Computed values

When an O atom (bonded to 1 In and 2 Zn; 2.92 Å from the defect) at an O vacancy (charge 0; the missing O was bonded to 2 Ga and 1 Zn; nearest metals Zn at 1.3 Å, Ga at 1.6 Å, Ga at 1.7 Å, Ga at 3.5 Å and In at 3.8 Å) in low-density a-InGaZnO₄ (ρ = 4.75 g/cm³) is calculated with r2SCAN meta-GGA (remark: such values missed their lab check; a learned potential made the glass), the ¹⁷O C_Q is 4.83 MHz and the quadrupolar asymmetry is 0.12.